N12 gives La$_2$Rh$_4$AgSb$_3$ [P$\bar{4}$m2, tetragonal] an average DOS within approximately ±0.4 eV of the Fermi level of 0.689 states/eV per atom. SCAN predicts that LaTi$_2$O$_6$ [I$\bar{4}$2m, tetragonal] has an average DOS within approximately ±0.4 eV of the Fermi level of 0.498 states/eV per atom. WC predicts that Fe incorporated on the Ni sublattice (FeNi) (site 2 of 3) in Co$_3$Pd$_2$Ni$_3$ [P3m1, trigonal] (x_Fe = 16.7%) has an average DOS within approximately ±0.4 eV of the Fermi level of 1.169 states/eV per atom, an electron spin polarization in an energy window around E$_F$ of -63.72 %, a cell spin magnetic moment of 17.54 μ_B and a highest spin magnetic moment among all atomic sites of 2.576 μ_B. HSE06 predicts that a neutral Mo-on-W antisite (site 2 of 2) in NbW4MoC6 [P-6m2] (48-atom cell) has an average DOS within approximately ±0.4 eV of the Fermi level of 0.212 states/eV per atom. r2SCAN gives Pt incorporated on the Pd sublattice (PtPd) (6-fold site) in Pd$_7$ZnAs$_2$Te$_2$ [C2/m, monoclinic] (substituted fraction x = 1/28) an average DOS within approximately ±0.4 eV of the Fermi level of 0.414 states/eV per atom. EV93 predicts that a neutral Ag monovacancy (VAg) (site 3 of 4) in Ag$_2$In [P$\bar{6}$m2, hexagonal] (48-atom simulation cell) (remark: doubtful) has an average DOS within approximately ±0.4 eV of the Fermi level of 0.254 states/eV per atom. MS-PBEl predicts that Zn incorporated on the Al sublattice (ZnAl) in Pt$_3$Al [P4/mbm, tetragonal] (x_Zn = 25%) has an average DOS within approximately ±0.4 eV of the Fermi level of 0.592 states/eV per atom. rev-vdW-DF2 predicts that HfZrSeSTe$_2$ [C2/m, monoclinic] has an average DOS within approximately ±0.4 eV of the Fermi level of 0.291 states/eV per atom and an alloy formation enthalpy from the P$\bar{3}$m1 parent compounds HfZrSe$_2$Te$_2$ and HfZrS$_2$Te$_2$ of 1.061 meV/atom.